{"formula": "cubic RhZn7", "sg": "#225", "xc": "MACE-MPA-0 (machine-learned potential)", "remark": "without LO-TO splitting", "highest zone-center phonon [cm-1]": 186}
{"formula": "Ag3ScGa2Se6", "sg": "I-4", "xc": "PET-MAD-S 1.6 (machine-learned potential)", "remark": "without LO-TO splitting", "highest zone-center phonon [cm-1]": 295}